## K3PS4 (space group Pnma)
r2SCAN results
volumetric mass density: 2.11 g/cm^3
decomposition energy (negative if stable): -68 meV atom⁻¹
cohesive energy (E_coh): 3.41 eV/atom

## BaCuTe2 (space group P2_1/c)
r2SCAN results
volumetric mass density: 6.26 g/cm^3
decomposition energy (negative if stable): 95 meV atom⁻¹
cohesive energy (E_coh): 3.63 eV/atom
D(EF): 0.11 per eV per atom

## Li8PbO6 (space group R-3)
r2SCAN results
volumetric mass density: 4.33 g/cm^3
decomposition energy (negative if stable): -7 meV atom⁻¹
cohesive energy (E_coh): 4.01 eV/atom

## Sc7In3 (space group Cmmm)
r²SCAN+rVV10 results
volumetric mass density: 4.78 g/cm^3
decomposition energy (negative if stable): 63 meV atom⁻¹
cohesive energy (E_coh): 4.13 eV/atom
D(EF): 0.63 per eV per atom

## Y5Zn2 (space group C2/c)
r2SCAN results
volumetric mass density: 4.88 g/cm^3
decomposition energy (negative if stable): 57 meV atom⁻¹
cohesive energy (E_coh): 3.54 eV/atom
D(EF): 0.65 per eV per atom

## PaN (space group Fm-3m)
r2SCAN results
volumetric mass density: 13.46 g/cm^3
decomposition energy (negative if stable): -160 meV atom⁻¹
cohesive energy (E_coh): 7.32 eV/atom
D(EF): 0.55 per eV per atom

## MgZn2Se3 (space group Imm2)
r²SCAN+rVV10 results
volumetric mass density: 4.60 g/cm^3
decomposition energy (negative if stable): 20 meV atom⁻¹
cohesive energy (E_coh): 3.24 eV/atom

## melilite-type Sr2MnGe2O7
r²SCAN+U results
volumetric mass density: 4.42 g/cm^3
decomposition energy (negative if stable): -7 meV atom⁻¹

## SrSn3S4 (space group Pm)
r2SCAN results
volumetric mass density: 4.65 g/cm^3
decomposition energy (negative if stable): 36 meV atom⁻¹
cohesive energy (E_coh): 3.87 eV/atom

## LuNi2O4 (space group Fd-3m)
r2SCAN results
volumetric mass density: 7.56 g/cm^3
decomposition energy (negative if stable): 160 meV atom⁻¹
cohesive energy (E_coh): 5.53 eV/atom
D(EF): 0.53 per eV per atom

## CaPt5Si2 (space group Immm)
r2SCAN results
volumetric mass density: 13.44 g/cm^3
decomposition energy (negative if stable): 49 meV atom⁻¹
cohesive energy (E_coh): 5.85 eV/atom
D(EF): 0.31 per eV per atom

## Na2MgGeO4 (space group Pc)
r2SCAN results
volumetric mass density: 3.22 g/cm^3
decomposition energy (negative if stable): -6 meV atom⁻¹
cohesive energy (E_coh): 4.60 eV/atom

## ReAlGe (space group P4/nmm)
r2SCAN results
volumetric mass density: 11.04 g/cm^3
decomposition energy (negative if stable): 32 meV atom⁻¹
cohesive energy (E_coh): 5.23 eV/atom

## RbPb2Sn2 (space group I4/mmm)
r²SCAN+rVV10 results
volumetric mass density: 7.06 g/cm^3
cohesive energy (E_coh): 2.94 eV/atom
D(EF): 0.49 per eV per atom

## GaAl3Sb4 (space group P-43m)
r²SCAN+rVV10 results
volumetric mass density: 4.56 g/cm^3
decomposition energy (negative if stable): 2 meV atom⁻¹
cohesive energy (E_coh): 3.41 eV/atom

## Th3InC2 (space group P6_3/mmc)
r2SCAN results
volumetric mass density: 9.78 g/cm^3
decomposition energy (negative if stable): 2 meV atom⁻¹
cohesive energy (E_coh): 6.33 eV/atom
D(EF): 0.73 per eV per atom